First-principles data

When In substituting for Cu in L12 AuCu3 in Pm-3m (1 in 24) is calculated with r2SCAN+rVV10+SOC (remark: doubtful: it includes the strain energy of another functional's geometry), the substitutional energy is 0.10 eV. We ran BEEF-vdW on the (100) surface plane of La₂Ni₂Ga in C2/c, monoclinic (t_film = 13.6 Å) and found that its average DOS within approximately ±0.2 eV of the Fermi level is 0.764 states/eV per atom. When a 2D sheet of PoHgSe₂ in C2/m, monoclinic (number of layers: 3) is calculated with LDA, the E_vac − E_VBM is 5.20 eV. When Cd5PbS6 in C2/m is calculated with PET-OMat-S (machine-learned potential), the polycrystalline transverse sound velocity is 2.199 km/s and the Debye temperature from elastic wave velocities is 261.2 K. When a neutral yttrium-site vacancy in YPd₄P₂ in P4₂/mnm, tetragonal (28-atom supercell) is calculated with r²SCAN, the average outward breathing displacement of the defect's nearest neighbours is -0.013 Å and the largest host-atom relaxation distance is 0.120 Å. When CaPdO₃ in P6₃22, hexagonal is calculated with optB88-vdW (remark: doubtful), the directional harmonic mean hole mass ⟨1/mh*⟩⁻¹ is 2.994 m_0. When the (010) surface plane of BaSiTe₃ in P1̄, triclinic (t_film = 7.7 Å) is calculated with HSE06, the E_vac − E_VBM is 5.56 eV. We ran HSE06 on Ni substituting for Cu in Ti6RhCu in Fmmm (1 in 4) and found that its substitutional energy is -0.52 eV. When a slab model of the (010) surface of Ta₂NbAsP₂ (~15 Å slab cut parallel to {10-10} of the hexagonal parent structure, with W occupying the outermost Ta sites) is calculated with PBEsol, the work function Φ is 4.57 eV. When the (100) surface of BaRuIrAs2 in I-4m2 (8.2 Å film) is calculated with PET-MAD-S 1.6 (machine-learned potential), the surface energy γ is 1.22 J/m². When a neutral bromine-site vacancy in NbOBrI₂ in C2/m, monoclinic (30-atom supercell) is calculated with rVV10 (remark: doubtful: differences from other cells or methods may come from unequal k-meshes, smearings or other settings), the max. atomic spin moment ms is 0.255 Bohr magnetons. We ran HSE06 on a neutral gold-on-aluminum antisite (next to 2 Al) in La₃AuAl₃ in C2/m, monoclinic (42-atom supercell) and found that its average DOS within approximately ±0.4 eV of the Fermi level is 0.522 states/eV per atom.